First-principles data

- (111)-oriented Au1 In2 surface (Fm-3m), 3.8 Å film: DFT-PBE (remark: doubtful: it includes the strain energy of another functional's geometry) surface energy σ 0.47 J/m2
- Ga2 In1 P3 (Cmc21): DFT-PBE (remark: doubtful) average ε_∞ 10.67, polarization-averaged long-wavelength refractive index 3.266
- matlockite-type BaFCl (P4/nmm), S substituting for Cl, 1 in 8: DFT-r2SCAN a 4.402 Å, c-axis lattice parameter 7.264 Å, average bond length at the dopant site (9 nearest neighbors) 3.290 Å, ΔV/V (per-atom volumes) 0.606 %
- Hf2TaC3 (Immm): rev-vdW-DF2 electronic density of states near the Fermi level (within about 0.2 eV) 0.222 states/eV per atom
- O6 Pb2 Ti1 Zr1 (Pm), neutral native titanium interstitial, 30-atom cell: DFT-PBEsol largest displacement of a host atom 0.915 Å
- (100)-oriented In1 N5 Sc2 Y2 surface (C2/m), 14.4 Å film: DFT-HSE06 EA 2.88 eV
- (10-10)-oriented wurtzite LiCl surface, 13.6 Å film: PBE+D3(BJ) ionization potential 7.59 eV
- C3 Ge2 Si4 Sn1 (R3m): DFT-PBE average volume per atom 15.7 Å³ per atom
- (11-20)-oriented B1 In1 P2 surface (R3m), 7.3 Å film: r²SCAN+rVV10 (remark: doubtful: it includes the strain energy of another functional's geometry) surface energy σ 0.37 J/m2
- Hf3ZrO8 (P1): DFT-PBEsol average distance between Zr and its 7 nearest neighbours 2.149 Å
- (100)-oriented Ti1 W1 surface (Cmmm), 6.3 Å film: DFT (LDA) vacuum work function 4.06 eV
- Pb3 Se2 Te1 (Immm), neutral tellurium vacancy, 30-atom cell, from the pure elements: DFT-r2SCAN (remark: doubtful) formation energy E_f 2.05 eV